With r²SCAN+rVV10, we obtain for SrAgBiTe3 (P21/m, no. 11) an energy above hull of 30 meV/atom, a cohesive energy of 3.31 eV/atom, a density of 6.74 g/cm³ and a formation energy with spin-orbit coupling of -0.737 eV/atom.

Calculations on NaTc12Br25 (P-1, no. 2) with r²SCAN+rVV10 yield an elastic constant (C44) of 13.2 GPa, an elastic constant (C55) of 6.9 GPa, an elastic constant (C66) of 7.0 GPa, an elastic constant (C14) of 2.3 GPa, an elastic constant (C15) of -1.0 GPa and an elastic constant (C16) of 1.4 GPa.